The (100) surface plane of monoclinic Pb2Si3C5 [C2] (t_film = 11.2 Å) was studied in GGA-PBE, where its ionization potential equals 3.99 eV. Ta4Si3C [Pm-3m] was studied in GGA-PBE, where its calculated density equals 10.89 g/cm^3, its avg. NN distance r_NN equals 2.500 angstrom, its lattice parameter a equals 5.001 angstrom, its C–neighbour distance averaged over the 6 closest atoms equals 2.500 angstrom and its Si–neighbour distance averaged over the 6 closest atoms equals 2.500 angstrom. Within GGA-PBEsol, the (110) surface plane of tetragonal RuAl2 [I4/mmm] (t_film = 8.8 Å) is found to have a surface formation energy of 1.97 J m-2. Within GGA-PBE, the neutral N vacancy (3-fold site) in tetragonal ScV4N5 [P4/mmm] (30-atom supercell) is found to have an electronic density of states near the Fermi level (within about 0.4 eV) of 0.631 states/eV per atom, a spin polarization near the Fermi level of 0.59 %, a total spin moment per cell of 0.786 μB and a maximum site-projected spin moment of 0.345 μB. Within GGA-PBE, the neutral Nb vacancy in hexagonal NbWB4 [P-6m2] (48-atom supercell) is found to have a mean outward NN displacement Δr around the defect of -0.015 angstrom and a maximum atomic displacement in the host lattice of 0.052 angstrom. Within GGA-PBE, trigonal NbRu3Al2 [P-3m1] is found to have an electronic density of states near the Fermi level (within about 0.2 eV) of 0.456 states/eV per atom, a Voigt–Reuss–Hill shear modulus of 108.2 GPa, an aggregate Young's modulus Y (VRH) of 279.0 GPa, a C11 of 371.6 GPa, a C12 of 142.4 GPa and a C13 of 151.5 GPa. W2MoSi6 [C2/m] was studied in optB86b-vdW (remark: doubtful), where its electronic density of states near the Fermi level (within about 0.2 eV) equals 0.086 states/eV per atom. Within SCAN, the (001) surface plane of monoclinic PdSeS [P21/c] (t_film = 11.4 Å) is found to have an electron work function of 5.13 eV. Within DFT-LDA, Mg5AlIn [C2/m] (remark: doubtful: it includes the strain energy of another functional's geometry) is found to have a Mg5In2–Mg5Al2 mixing energy (C2/m endmembers as reference) of -0.910 meV per atom. The (100) surface plane of monoclinic PtPdSi [C2/m] (t_film = 9.8 Å) was studied in GGA-PBEsol, where its avg. NN distance r_NN equals 2.399 angstrom, its height difference between the highest and lowest nuclei in the film equals 7.781 angstrom and its minimum distance between any two atoms equals 2.348 angstrom. orthorhombic InGa2N3 [Cmc21] was studied in GGA-PBE, where its average volume per atom equals 13.0 Å³ per atom. Within GGA-PBE, the (101) surface plane of collapsed tetragonal Ca122 [I4/mmm] (t_film = 3.7 Å) (remark: doubtful) is found to have a conduction band minimum below the vacuum level of 4.39 eV. Within GGA-PBE, the (110) surface of L10 NiZn [P4/mmm] (5.8 Å film) is found to have an electronic density of states near the Fermi level (within about 0.2 eV) of 0.453 states/eV per atom. monoclinic HfZr2TiSe8 [P2/m] was studied in r2SCAN+D3(BJ), where its mean interlayer spacing ⟨d⟩ equals 6.136 angstrom. A substitutional Fe impurity at the Ga site in wurtzite gallium arsenide (x_Fe = 25%) was studied in GGA-PBEsol, where its change in cell volume per atom equals -3.173 %. The (100) surface plane of orthorhombic InGaPAs [Pmn21] (t_film = 4.1 Å) was studied in GGA-PBE, where its avg. NN distance r_NN equals 2.411 angstrom, its height difference between the highest and lowest nuclei in the film equals 2.619 angstrom and its minimum distance between any two atoms equals 2.351 angstrom. Within TPSS, a substitutional C impurity at the N site (site 2 of 3) in trigonal Ti5NbN6 [P-3m1] (x_C = 16.7%) is found to have an electronic density of states near the Fermi level (within about 0.4 eV) of 0.387 states/eV per atom. AlCo3 [Pm-3m] was studied in PET-OMat-S (machine-learned potential), where its average volume per atom equals 11.4 Å³ per atom. Within PW91, the (11-20) surface plane of trigonal In2NP [P3m1] (t_film = 7.8 Å) is found to have an ionization potential of 5.29 eV. orthorhombic GaAl2As3 [Imm2] was studied in MACE-MPA-0 (machine-learned potential), where its average volume per atom equals 23.5 Å³ per atom. Within GGA-PBE, a substitutional Hf impurity at the Ta site (site 2 of 2) in rhombohedral Ta4NbC5 [R-3m] (x_Hf = 8.33%) is found to have an electronic density of states near the Fermi level (within about 0.4 eV) of 0.314 states/eV per atom. A 2D sheet of monoclinic SnGeS2Se2 [Pm] (3 layers thick) was studied in r2SCAN+rVV10 (remark: doubtful), where its ionization potential equals 5.78 eV. rhombohedral TiVC2 [R-3m] was studied in GGA-PBE, where its formation energy from the elements equals -0.71 eV per atom. A substitutional O impurity at the N site (site 1 of 2) in beta-silicon nitride (on 1 of 16 sublattice sites) was studied in SevenNet-0 (machine-learned potential), where its substitution energy E_sub equals -1.28 eV.